Formula & Space group & Case & Functional & Result \\
\hline
Zr3TiRh2 & P4mm & - & DFT (r2SCAN) & small-sphere absorption in water over the 400–700 nm range 13 μm²/μm³; small-sphere absorption in water over the 700–1350 nm range 4.2 μm²/μm³ \\
La2Ir7Al12 & P-6 & - & DFT (r2SCAN) & bare Drude plasma energy 2.56 eV; minimum principal-axis bare plasma energy ħω_p,min 0.97 eV; lowest plasmon frequency 16.61 eV; solar-weighted absorptance of an optically thick sample 49 %; luminous transmittance of a 10 nm thick film 27 %; hyperbolic bandwidth 0.00 eV \\
TiIrTe4 & P2/m & - & r2SCAN+rVV10 & electronic DOS at the Fermi energy 0.48 per eV per atom \\
LaNiPdGa2 & P4/nmm & - & DFT (r2SCAN) & CIELAB lightness 80; color coordinate a* 2; b* coordinate in CIELAB colour space 8; CIELAB chroma 8 \\
YHfPd4Al2 & P-6m2 & - & DFT (r2SCAN) & density of states at the Fermi level with spin-orbit coupling 0.60 per eV per atom \\
YMgAlGe2 & P3m1 & - & DFT (r2SCAN) & compression modulus 72 GPa \\
HfTa2Si2 & P4/mbm & - & DFT (r2SCAN) & average volume of hafnium atoms by Bader partitioning 14.3 Å³; average volume of tantalum atoms by Bader partitioning 16.2 Å³; average volume of silicon atoms by Bader partitioning 17.2 Å³ \\
RbFePaO5 & C2/c & - & r2SCAN+U & unsigned on-site spin magnetic moment (Fe, w/ SOC) 3.19 μB \\
MgAg4Sn & C2/m & - & DFT (r2SCAN) & compression modulus 82 GPa \\
C24H31KN4O16 & P-1 & - & hybrid DFT (HSE06) & calculated band gap 3.25 eV \\
Cs2BaOs3O12 & R-3m & 189Os Mössbauer spectrum & DFT (r2SCAN) & isomer shift δ at the Os site referred to the iridium-189 source -1.33 mm/s \\
Ca2IrCu3Ge4 & P-4m2 & - & DFT (r2SCAN) & resistivity–mean free path product along the worst axis 35.4 ×10⁻¹⁶ Ω m² \\